According to harmonic transition-state theory on RPBE//rev-vdW-DF2, CH₃C(CH)OH* + O* → CH₃C(C)OH* + OH* on Ru(0001) has a log10 of the forward reaction rate per site in s⁻¹ at unit coverages and 200 °C of 3.1, a log10 of the forward reaction rate per site in s⁻¹ at unit coverages and 300 °C of 5.0, a log10 of the forward reaction rate per site in s⁻¹ at unit coverages and 400 °C of 6.4 and a log10 of the reverse reaction rate per site in s⁻¹ at unit coverages and 300 °C of 4.1.
At the harmonic transition-state theory on r2SCAN+rVV10//rev-vdW-DF2 level, decomposition of adsorbed CHC to adsorbed CH and adsorbed atomic carbon on the Mo(111) surface (remark: the same calculation in rev-vdW-DF2 missed its lab check on barriers) shows a log10 of the forward rate coefficient in s⁻¹ at 200 °C of -1.8, a log10 of the forward rate coefficient in s⁻¹ at 300 °C of 0.9, a log10 of the forward rate coefficient in s⁻¹ at 400 °C of 2.7 and a log10 of the reverse reaction rate per site in s⁻¹ at unit coverages and 300 °C of 4.6.